cubic Ru2 Ta1 Ti1 in No. 225, (110)-oriented surface, slab thickness = 6.6 Å / DFT-PBE (remark: doubtful: it includes the strain energy of another functional's geometry) / surface formation energy: 2.3 J m⁻²
rock-salt scandium nitride in No. 225, (001)-oriented surface, slab thickness = 20.3 Å / DFT (LDA) / surface formation energy: 1.5 J m⁻²